{"compound": "NaCuO", "space_group": "I4/mmm", "method": "r²SCAN", "electron Frohlich coupling": 1.20, "electron polaron binding [meV]": 48, "electron polaron mass [m_e]": 0.83, "mean longitudinal polar phonon [meV]": 40}
{"compound": "Sr3MoO6", "space_group": "R-3", "method": "r²SCAN", "nearest neighbours (Mo–O) [Å]": 1.93, "nearest neighbours (Sr–O) [Å]": 2.46}
{"compound": "K2VAs2", "space_group": "Ibam", "method": "r2SCAN+rVV10", "remark": "without LO-TO splitting", "highest zone-center phonon [cm⁻¹]": 354}
{"compound": "BeZnSn₂As₄ (beryllium zinc tin arsenide)", "space_group": "I4̄2m", "method": "r²SCAN", "largest shear thickness coupling k2 [%]": 0.1, "largest clamped film e31f [C/m²]": 0.07, "largest harvesting figure [GPa]": 0.04}
{"compound": "WS2", "space_group": "P-6m2", "method": "r2SCAN+rVV10", "remark": "has imaginary modes", "most imaginary phonon frequency [cm-1]": -10, "highest phonon frequency [cm-1]": 442}
{"compound": "PtP₂O₇", "space_group": "P1̄", "method": "HSE06", "electronic permittivity": 3.48, "refractive index": 1.87, "birefringence": 0.160, "reflectance below the gap": 0.091, "electronic polarisability [Å³ per formula unit]": 13.3}
{"compound": "MnSnTeO₆", "space_group": "P3̄1c", "system": "at 600 kelvin", "method": "r2SCAN+U", "cubic forces at classical thermal displacements percent of harmonic": 18, "four phonon percent of heat carrying phonons scattering": 10, "tunnelling percent of conductivity": 9}
{"compound": "BaSrInNbO₆", "space_group": "F4̄3m", "system": "free carriers (electrons)", "method": "HSE06+SOC", "Seebeck coefficient at 900 K (doping 1e+18 per cm³) [μV/K]": -864, "Seebeck coefficient at 900 K (doping 1e+19 per cm³) [μV/K]": -666, "Seebeck coefficient at 900 K (doping 1e+20 per cm³) [μV/K]": -468, "Seebeck coefficient at 900 K (doping 1e+21 per cm³) [μV/K]": -270}